First-principles data

CdSnSbAs in I212121 / HSE06 + SOC / conductivity-to-relaxation-time ratio (undoped, c direction, 300 K): 0.38 ×10¹⁸ per Ω m s / conductivity-to-relaxation-time ratio (undoped, c direction, 600 K): 1.0 ×10¹⁸ per Ω m s / conductivity-to-relaxation-time ratio (undoped, c direction, 900 K): 2.0 ×10¹⁸ per Ω m s
BaLaAgTe2Se in No. 63 / HSE06 + SOC / intrinsic σ/τ along the a axis at 900 K: 0.0010 ×10¹⁸ per Ω m s / intrinsic b-axis conductivity normalised by the relaxation time τ at 900 K: 0.00067 ×10¹⁸ per Ω m s / conductivity-to-relaxation-time ratio (undoped, c direction, 900 K): 0.00029 ×10¹⁸ per Ω m s
CaRh2Ge2 in No. 139 / HSE06 + SOC / intrinsic electrical conductivity divided by the relaxation time at 300 K: 480 ×10¹⁸ per Ω m s / intrinsic electrical conductivity divided by the relaxation time at 600 K: 480 ×10¹⁸ per Ω m s / intrinsic electrical conductivity divided by the relaxation time at 900 K: 480 ×10¹⁸ per Ω m s
Li3TbBi2 in No. 164 / r2SCAN + SOC (remark: The undoped crystal's own electrons and holes change the coefficient by 10 μV/K or more up to 10²⁰ per cm³ at 300 K, up to 10²⁰ at 600 K and up to 10²⁰ at 900 K, and the second set's often at heavier doping and lower temperature too. Those values, of which some even have their sign reversed, hang on the overlap, and on giving electrons and holes the same relaxation time. r2SCAN can close a real gap. In the DFT code and without spin-orbit coupling, HSE06 gives these bands a gap of 0.02 eV) / intrinsic electrical conductivity divided by the relaxation time at 300 K: 30 ×10¹⁸ per Ω m s / intrinsic electrical conductivity divided by the relaxation time at 600 K: 33 ×10¹⁸ per Ω m s / intrinsic electrical conductivity divided by the relaxation time at 900 K: 38 ×10¹⁸ per Ω m s
anti-La2O3-type Mg3Sb2 / HSE06 + SOC / intrinsic σ/τ along the a axis at 300 K: 0.00015 ×10¹⁸ per Ω m s / intrinsic σ/τ along the a axis at 600 K: 0.049 ×10¹⁸ per Ω m s / intrinsic σ/τ along the a axis at 900 K: 0.46 ×10¹⁸ per Ω m s / conductivity-to-relaxation-time ratio (undoped, c direction, 300 K): 0.00034 ×10¹⁸ per Ω m s / conductivity-to-relaxation-time ratio (undoped, c direction, 600 K): 0.10 ×10¹⁸ per Ω m s / conductivity-to-relaxation-time ratio (undoped, c direction, 900 K): 0.81 ×10¹⁸ per Ω m s
MgMo3S4 in No. 2 / r2SCAN + SOC (remark: The undoped crystal's own electrons and holes change the coefficient by 10 μV/K or more up to 10¹⁸ per cm³ at 900 K, and the second set's often at heavier doping and lower temperature too. Those values hang on the gap, and on giving electrons and holes the same relaxation time. r2SCAN usually makes a gap too narrow. HSE06 gives these bands a gap of 1.89 eV) / intrinsic electrical conductivity divided by the relaxation time at 900 K: 0.0038 ×10¹⁸ per Ω m s
HoBi2O4Cl in No. 123 / r2SCAN + SOC / intrinsic electrical conductivity divided by the relaxation time at 900 K: 0.00017 ×10¹⁸ per Ω m s
InMo3Se3 in P63/m / HSE06 + SOC / intrinsic σ/τ along the a axis at 300 K: 0.45 ×10¹⁸ per Ω m s / intrinsic σ/τ along the a axis at 600 K: 0.42 ×10¹⁸ per Ω m s / intrinsic σ/τ along the a axis at 900 K: 0.43 ×10¹⁸ per Ω m s / conductivity-to-relaxation-time ratio (undoped, c direction, 300 K): 190 ×10¹⁸ per Ω m s / conductivity-to-relaxation-time ratio (undoped, c direction, 600 K): 220 ×10¹⁸ per Ω m s / conductivity-to-relaxation-time ratio (undoped, c direction, 900 K): 220 ×10¹⁸ per Ω m s
Pt2NiGe in Fmmm / HSE06 + SOC / conductivity-to-relaxation-time ratio (undoped, c direction, 300 K): 63 ×10¹⁸ per Ω m s / conductivity-to-relaxation-time ratio (undoped, c direction, 600 K): 68 ×10¹⁸ per Ω m s / conductivity-to-relaxation-time ratio (undoped, c direction, 900 K): 75 ×10¹⁸ per Ω m s
Sr2ZnZrS5 in No. 36 / HSE06 + SOC / intrinsic electrical conductivity divided by the relaxation time at 900 K: 0.00015 ×10¹⁸ per Ω m s
ScInSe3 in No. 36 / HSE06 + SOC / intrinsic σ/τ along the a axis at 600 K: 2.3e-05 ×10¹⁸ per Ω m s / intrinsic σ/τ along the a axis at 900 K: 0.0029 ×10¹⁸ per Ω m s / intrinsic b-axis conductivity normalised by the relaxation time τ at 600 K: 2.6e-05 ×10¹⁸ per Ω m s / intrinsic b-axis conductivity normalised by the relaxation time τ at 900 K: 0.0023 ×10¹⁸ per Ω m s / conductivity-to-relaxation-time ratio (undoped, c direction, 600 K): 4e-05 ×10¹⁸ per Ω m s / conductivity-to-relaxation-time ratio (undoped, c direction, 900 K): 0.0048 ×10¹⁸ per Ω m s
SrCa2PN in No. 123 / r2SCAN + SOC (remark: The undoped crystal's own electrons and holes change the coefficient by 10 μV/K or more up to 10¹⁸ per cm³ at 900 K, and the second set's often at heavier doping and lower temperature too. Those values hang on the gap, and on giving electrons and holes the same relaxation time. r2SCAN usually makes a gap too narrow. HSE06 gives these bands a gap of 1.17 eV) / intrinsic electrical conductivity divided by the relaxation time at 600 K: 0.0028 ×10¹⁸ per Ω m s / intrinsic electrical conductivity divided by the relaxation time at 900 K: 0.055 ×10¹⁸ per Ω m s
Bi2SnSe4 in No. 166 / HSE06 + SOC / intrinsic σ/τ along the a axis at 300 K: 0.028 ×10¹⁸ per Ω m s / intrinsic σ/τ along the a axis at 600 K: 0.72 ×10¹⁸ per Ω m s / intrinsic σ/τ along the a axis at 900 K: 2.6 ×10¹⁸ per Ω m s / conductivity-to-relaxation-time ratio (undoped, c direction, 300 K): 0.015 ×10¹⁸ per Ω m s / conductivity-to-relaxation-time ratio (undoped, c direction, 600 K): 0.36 ×10¹⁸ per Ω m s / conductivity-to-relaxation-time ratio (undoped, c direction, 900 K): 1.2 ×10¹⁸ per Ω m s
MgSnN2 in No. 122 / r2SCAN + SOC / intrinsic electrical conductivity divided by the relaxation time at 900 K: 0.0012 ×10¹⁸ per Ω m s
NaCuZrS3 in Cmcm / r2SCAN + SOC (remark: The undoped crystal's own electrons and holes change the coefficient by 10 μV/K or more up to 10¹⁸ per cm³ at 600 K and up to 10¹⁹ at 900 K, and the second set's often at heavier doping and lower temperature too. Those values hang on the gap, and on giving electrons and holes the same relaxation time. r2SCAN usually makes a gap too narrow. HSE06 gives these bands a gap of 1.40 eV) / intrinsic σ/τ along the a axis at 600 K: 0.015 ×10¹⁸ per Ω m s / intrinsic σ/τ along the a axis at 900 K: 0.32 ×10¹⁸ per Ω m s / intrinsic b-axis conductivity normalised by the relaxation time τ at 600 K: 0.00034 ×10¹⁸ per Ω m s / intrinsic b-axis conductivity normalised by the relaxation time τ at 900 K: 0.0053 ×10¹⁸ per Ω m s / conductivity-to-relaxation-time ratio (undoped, c direction, 600 K): 0.0026 ×10¹⁸ per Ω m s / conductivity-to-relaxation-time ratio (undoped, c direction, 900 K): 0.059 ×10¹⁸ per Ω m s
Ba4Au2AsP in P2/m / HSE06 + SOC / electrical conductivity per relaxation time σ/τ of the undoped material in its most conductive direction at 600 K: 0.0020 ×10¹⁸ per Ω m s / electrical conductivity per relaxation time σ/τ of the undoped material in its most conductive direction at 900 K: 0.079 ×10¹⁸ per Ω m s / relaxation-time-normalized conductivity at 600 K (undoped, second-highest principal value): 0.0015 ×10¹⁸ per Ω m s / relaxation-time-normalized conductivity at 900 K (undoped, second-highest principal value): 0.060 ×10¹⁸ per Ω m s / undoped σ/τ along the least conducting axis at 600 K: 0.0015 ×10¹⁸ per Ω m s / undoped σ/τ along the least conducting axis at 900 K: 0.060 ×10¹⁸ per Ω m s
Sn2O(CN2) in No. 56 / r2SCAN + SOC / intrinsic σ/τ along the a axis at 900 K: 0.00033 ×10¹⁸ per Ω m s / intrinsic b-axis conductivity normalised by the relaxation time τ at 900 K: 0.00045 ×10¹⁸ per Ω m s / conductivity-to-relaxation-time ratio (undoped, c direction, 900 K): 0.00018 ×10¹⁸ per Ω m s
CaCu4As2 in No. 166 / r2SCAN + SOC (remark: The undoped crystal's own electrons and holes change the coefficient by 10 μV/K or more up to 10²¹ per cm³ at 300 K, up to 10²¹ at 600 K and up to 10²¹ at 900 K, and the second set's often at heavier doping and lower temperature too. Those values, of which some even have their sign reversed, hang on the overlap, and on giving electrons and holes the same relaxation time. r2SCAN can close a real gap. HSE06 gives these bands no gap) / intrinsic σ/τ along the a axis at 300 K: 220 ×10¹⁸ per Ω m s / intrinsic σ/τ along the a axis at 600 K: 220 ×10¹⁸ per Ω m s / intrinsic σ/τ along the a axis at 900 K: 220 ×10¹⁸ per Ω m s / conductivity-to-relaxation-time ratio (undoped, c direction, 300 K): 180 ×10¹⁸ per Ω m s / conductivity-to-relaxation-time ratio (undoped, c direction, 600 K): 180 ×10¹⁸ per Ω m s / conductivity-to-relaxation-time ratio (undoped, c direction, 900 K): 180 ×10¹⁸ per Ω m s
Mg3BN3 in No. 123 / HSE06 + SOC / intrinsic electrical conductivity divided by the relaxation time at 900 K: 0.0065 ×10¹⁸ per Ω m s
Ca2ZnBi2 in No. 36 / r2SCAN + SOC (remark: The undoped crystal's own electrons and holes change the coefficient by 10 μV/K or more up to 10¹⁹ per cm³ at 300 K, up to 10²⁰ at 600 K and up to 10²⁰ at 900 K, and the second set's often at heavier doping and lower temperature too. Those values, of which some even have their sign reversed, hang on the overlap, and on giving electrons and holes the same relaxation time. r2SCAN can close a real gap. HSE06 gives these bands no gap) / intrinsic σ/τ along the a axis at 300 K: 9.1 ×10¹⁸ per Ω m s / intrinsic σ/τ along the a axis at 600 K: 12 ×10¹⁸ per Ω m s / intrinsic σ/τ along the a axis at 900 K: 15 ×10¹⁸ per Ω m s / intrinsic b-axis conductivity normalised by the relaxation time τ at 300 K: 3.5 ×10¹⁸ per Ω m s / intrinsic b-axis conductivity normalised by the relaxation time τ at 600 K: 4.4 ×10¹⁸ per Ω m s / intrinsic b-axis conductivity normalised by the relaxation time τ at 900 K: 5.7 ×10¹⁸ per Ω m s
Rb2PdC2 in No. 164 / r2SCAN + SOC / intrinsic electrical conductivity divided by the relaxation time at 900 K: 0.0012 ×10¹⁸ per Ω m s
cubic Hf3N4 / HSE06 + SOC / intrinsic electrical conductivity divided by the relaxation time at 900 K: 7.9e-05 ×10¹⁸ per Ω m s
KCdSb in No. 129 / HSE06 + SOC / intrinsic electrical conductivity divided by the relaxation time at 300 K: 0.16 ×10¹⁸ per Ω m s / intrinsic electrical conductivity divided by the relaxation time at 600 K: 1.5 ×10¹⁸ per Ω m s / intrinsic electrical conductivity divided by the relaxation time at 900 K: 3.9 ×10¹⁸ per Ω m s
CrB-type SrGe in No. 63 / r2SCAN + SOC (remark: The undoped crystal's own electrons and holes change the coefficient by 10 μV/K or more up to 10²¹ per cm³ at 300 K, up to 10²¹ at 600 K and up to 10²¹ at 900 K, and the second set's often at heavier doping and lower temperature too. Those values, of which some even have their sign reversed, hang on the overlap, and on giving electrons and holes the same relaxation time. r2SCAN can close a real gap) / intrinsic electrical conductivity divided by the relaxation time at 300 K: 140 ×10¹⁸ per Ω m s / intrinsic electrical conductivity divided by the relaxation time at 600 K: 140 ×10¹⁸ per Ω m s / intrinsic electrical conductivity divided by the relaxation time at 900 K: 140 ×10¹⁸ per Ω m s